Simulation summary

HSEsol gives a sheet of SiTe in C2 (2 layers) (remark: doubtful: this k-mesh is coarse for a metal) an E_vac − E_CBM of 3.57 eV.
GGA-PBEsol predicts that the (001) surface of Cd3O2Cl2 in P21/c (6.0 Å film) has an E_vac − E_CBM of 4.84 eV.
HSE gives a P_Si center in a sheet of SiC (4.17% P-doped) an E_vac − E_CBM of 2.41 eV.
HSE predicts that a Vac_Se⁰ center in a sheet of ordered GeS₀.₅Se₀.₅ (32-atom host supercell) has an E_vac − E_CBM of 3.50 eV.
HISS gives the (001) surface plane of BaMgS₂ in Pnma (t_film = 6.9 Å) an E_vac − E_CBM of 3.22 eV.
GGA-PBEsol gives the (010) surface of CdZn3Se2Te2 in Cm (6.3 Å film) an E_vac − E_CBM of 3.66 eV.
mBEEF predicts that the (010) surface plane of Ag₂In₂GeO₆ in C2/m (t_film = 9.5 Å) has an E_vac − E_CBM of 4.09 eV.
HISS+SOC gives the (001) surface plane of AgPbAsS₃ in P2₁/c (t_film = 7.3 Å) an E_vac − E_CBM of 3.72 eV.
HSE predicts that the (112̄0) surface plane of KLiTlSb in R3m (t_film = 7.1 Å) has an E_vac − E_CBM of 3.07 eV.
HSE predicts that the (100) surface plane of Mg₂Cd₃Se₂Te₃ in Imm2 (t_film = 6.7 Å) (remark: doubtful: the cells may differ in a second way, such as a distortion that only some of them made, so their differences needn't come from the stated change) has an E_vac − E_CBM of 3.58 eV.
vdW-DF2 predicts that the (001) surface plane of Na₂ThAg₂Se₄ in C2/m (t_film = 13.9 Å) has an E_vac − E_CBM of 3.09 eV.
GGA-PBEsol gives the (110) surface plane of half-Heusler ThRhSb (t_film = 4.7 Å) an E_vac − E_CBM of 3.07 eV.
PBEsol+D3(BJ) predicts that the (100) surface plane of Pb₂AuI₇ in P1̄ (t_film = 4.3 Å) has an E_vac − E_CBM of 4.97 eV.
r²SCAN+rVV10 gives a 2D sheet of YGaI₄ in C2/m (layer count 1) an E_vac − E_CBM of 3.89 eV.
HSEsol+SOC gives the (100) surface plane of orthorhombic perovskite NaOsO₃ (t_film = 5.4 Å) (remark: doubtful) an E_vac − E_CBM of 4.92 eV.
rev-vdW-DF2 predicts that a 2D sheet of ordered GaTe₀.₅S₀.₅ in P3̄m1 (layer count 1) (remark: doubtful) has an E_vac − E_CBM of 4.14 eV.
r²SCAN predicts that the (110) surface plane of ordered FrBr₀.₄I₀.₆ in C2/m (t_film = 20.3 Å) has an E_vac − E_CBM of 1.49 eV.
GGA-PBEsol predicts that the (001) surface of FrRb2TaTe4 in I-42m (9.2 Å film) has an E_vac − E_CBM of 3.37 eV.
HSE predicts that the (110) surface of zircon-type ScVO4 in I41/amd (7.2 Å film) has an E_vac − E_CBM of 4.69 eV.
optB88-vdW predicts that the (001) surface of Ca2BN2Cl in Pnma (13.4 Å film) has an E_vac − E_CBM of 2.61 eV.
N12 gives a 2D sheet of ordered InSe₀.₇₅S₀.₂₅ in Pm (layer count 1) (remark: doubtful) an E_vac − E_CBM of 4.23 eV.
HSEsol gives the (010) surface plane of Pb₅SSe₂Te₂ in C2/m (t_film = 8.8 Å) an E_vac − E_CBM of 3.49 eV.
vdW-DF-C09 predicts that a 2D sheet of dehydroxylated pyrophyllite (Al₂Si₄O₁₁) (layer count 2) has an E_vac − E_CBM of 2.41 eV.
r²SCAN predicts that the (112̄0) surface plane of HgIn₄P₄S in R3m (t_film = 4.2 Å) has an E_vac − E_CBM of 3.58 eV.
GGA-PBEsol gives the (100) surface plane of GaAl₄PSb₄ in Imm2 (t_film = 4.3 Å) an E_vac − E_CBM of 3.81 eV.
DFT-LDA gives the (110) surface plane of Pb₅SnS₆ in P2/m (t_film = 7.2 Å) an E_vac − E_CBM of 4.38 eV.
HISS+SOC gives a 2D sheet of HfTeHI in R3m (layer count 1) (remark: doubtful) an E_vac − E_CBM of 2.17 eV.
mTASK gives a sheet of In2S3 in Cm (3 layers) (remark: doubtful) an E_vac − E_CBM of 4.43 eV.
r²SCAN+D4 predicts that the (110) surface of Rb2CdZn2O4 in C2/m (13.1 Å film) has an E_vac − E_CBM of 2.06 eV.
vdW-DF2 gives the (100) surface plane of K₄OBr₂ in I4/mmm (t_film = 7.7 Å) an E_vac − E_CBM of 2.63 eV.
HSE predicts that the (101̄0) surface plane of Ba₂NF in R3̄m (t_film = 3.4 Å) has an E_vac − E_CBM of 1.36 eV.
HSE gives the (110) surface plane of pyrite-type PbO₂ (t_film = 7.6 Å) an E_vac − E_CBM of 7.04 eV.